| Compound | Symmetry | System | Theory | Remark | Result |
|---|---|---|---|---|---|
| tetragonal AgInSe2 (AISe) | P4/nmm, no. 129 | neutral Ag-site vacancy, 32-atom cell | DFT-PBEsol | - | mean outward shift of the defect site's first shell of neighbours 0.123 Å; largest shift of a host atom 0.191 Å |
| cubic KI (potassium iodide) | Pm-3m, no. 221 | Te incorporated on the I sublattice, 1 in 16 | PET-OMat-S (machine-learned potential) | - | substitution energy 2.09 eV |
| Sn2SbBr | P-6m2 | - | PET-OMAD-S (machine-learned potential) | - | energy of formation -0.27 eV per atom |
| B2 AuMg | - | neutral Au-on-Mg antisite defect, 32-atom cell | PBE+D3 | - | density of states within about 0.4 eV of the Fermi level 0.259 states/eV per atom |
| rhombohedral Al2InScO6 | R3, no. 146 | Si incorporated on the Al sublattice (site 1 of 2), 12.5% Si | DFT-PBEsol | - | lattice constant a 5.112 Å; lattice constant c 13.13 Å; mean distance from the doped site to its 6 nearest neighbours 1.817 Å; change in volume per atom -0.659 % |
| CsCl-type rhodium aluminide | - | (110)-oriented surface, 12.7 Å film | DFT-PBEsol | - | work function 4.97 eV |
| monoclinic Ti3SrBa2O9 | Pm, no. 6 | neutral Ti-site vacancy (site 2 of 2), 30-atom cell | DFT-PBEsol | doubtful: it relaxed to a cell whose proportions differ from the given one's by over 8% | net spin moment of the cell 4.001 μB; largest spin moment on one atom 0.369 μB |
| monoclinic ordered Hf0.75Zr0.25S2 | C2/m, no. 12 | neutral S-site vacancy (site 4 of 4), 24-atom cell | PBE+D3(BJ) | doubtful: the moment doesn't fit the electron count, so bands are partly filled on this k-mesh | net spin moment of the cell 1.747 μB; largest spin moment on one atom 0.273 μB |